First-principles data

Crystal, System, Functional, Remark, Maximum total electron ionization cross section σ_max [Å²], Electron energy E_max at peak ionization cross section [eV]
gaseous VO(OH), name: hydroxooxovanadium, binary-encounter-Bethe (BEB) theory on Hartree-Fock orbitals with an ωB97M-V threshold, not checked against measurements; Hartree-Fock's electronic state may differ from DFT's, 7.08, 92
gaseous VO, name: vanadium monoxide, binary-encounter-Bethe (BEB) theory on Hartree-Fock orbitals with an ωB97M-V threshold, not checked against measurements; Hartree-Fock's electronic state may differ from DFT's, 5.26, 75